Calculated properties

Compound & Symmetry & Case & Theory & Surface energy per unit area [J/m2] \\
\hline
(150)-oriented LaNiSi$_2$ surface & Cmcm, No. 63 & no spin & DFT-r2SCAN & 1.35 \\
(01$\bar{1}$2)-oriented Y$_3$Cu$_2$Al$_7$ surface & R$\bar{3}$m, No. 166 & - & DFT-r2SCAN & 1.39 \\
(121)-oriented BeCdSn$_2$P$_4$ surface & I$\bar{4}$, No. 82 & - & r²SCAN+rVV10 & 0.92 \\
Hf3TiO8 & I-42m & (112) surface & DFT-r2SCAN & 1.47 \\
(210)-oriented Pd$_2$Al surface & Pnma, No. 62 & - & DFT-r2SCAN & 1.57 \\
(011)-oriented Zr$_6$Tc$_5$Au surface & Immm, No. 71 & - & DFT-r2SCAN & 2.33 \\
(100)-oriented GdPdSi$_3$ surface & I4mm, No. 107 & - & r²SCAN+rVV10 & 1.21 \\
(20$\bar{1}$)-oriented BeSiSbP surface & Cc, No. 9 & - & DFT-r2SCAN & 0.94 \\
(10$\bar{1}$0)-oriented CsPrS$_2$ surface & P6$_3$/mmc, No. 194 & - & r²SCAN+rVV10 & 0.57 \\
La2NiRhO6 & P21/c & (010) surface & DFT-r2SCAN & 1.39 \\
(0001)-oriented InZrS$_2$ surface & P$\bar{3}$m1, No. 164 & - & r²SCAN+rVV10 & 0.31 \\
(111)-oriented cotunnite-type SrH$_2$ surface & - & - & r²SCAN+rVV10 & 0.68 \\
(100)-oriented cubic Na$_3$SbSe$_4$ surface & I$\bar{4}$3m, No. 217 & - & r²SCAN+rVV10 & 0.34 \\
La2MgSnO6 & P21/c & (010) surface & DFT-r2SCAN & 1.31 \\
Sc4RhIn & F-43m & (111) surface & DFT-PBEsol & 1.30 \\
(01$\bar{1}$)-oriented Y$_2$MoO$_3$(SeO$_3$)$_3$ surface & P$\bar{1}$, No. 2 & - & r²SCAN+rVV10 & 0.61 \\
(011)-oriented Ca$_2$UO$_5$ surface & P2$_1$/c, No. 14 & - & DFT-r2SCAN & 0.87 \\
(110)-oriented Ba$_2$TbWO$_6$ surface & Fm$\bar{3}$m, No. 225 & - & DFT-r2SCAN & 1.17 \\
ScNi2Al & Fm-3m & (331) surface, no spin & DFT-r2SCAN & 1.82 \\
(013)-oriented Hf$_2$Sn surface & Pnma, No. 62 & - & DFT-r2SCAN & 1.58 \\
CuGa5O8 & F-43m & (111) surface & r²SCAN+U & 1.27 \\
(001)-oriented Ba$_6$Ag$_2$Zn surface & Fmmm, No. 69 & - & DFT-r2SCAN & 0.38 \\
(3$\bar{1}$$\bar{2}$1)-oriented Fe$_{10}$Al$_6$B surface & P$\bar{3}$1m, No. 162 & - & DFT-r2SCAN & 1.92 \\
(0001)-oriented MoIr$_3$ surface & P6$_3$/mmc, No. 194 & - & DFT-r2SCAN & 2.73 \\
(112)-oriented La$_3$Pd$_4$Ge$_4$ surface & Immm, No. 71 & - & DFT-r2SCAN & 1.12 \\
(11$\bar{1}$)-oriented Co$_{19}$Si$_8$B$_4$ surface & C2, No. 5 & - & DFT-r2SCAN & 2.42 \\
(011)-oriented Dy$_6$Ni$_2$Ga surface & Immm, No. 71 & no spin & DFT-r2SCAN & 1.18 \\
(20$\bar{1}$)-oriented Nb$_2$PdSe$_6$ surface & C2/m, No. 12 & - & r²SCAN+rVV10 & 0.20 \\
(10$\bar{1}$2)-oriented α-CoI$_2$ surface & P$\bar{3}$m1, No. 164 & - & r²SCAN+rVV10 & 0.28 \\
V3B4 & Immm & (015) surface & DFT-r2SCAN & 3.31 \\
AsTe & Fm-3m & (110) surface & r²SCAN+rVV10 & 0.50 \\
BaAuGa & P213 & (210) surface & DFT-r2SCAN & 0.78 \\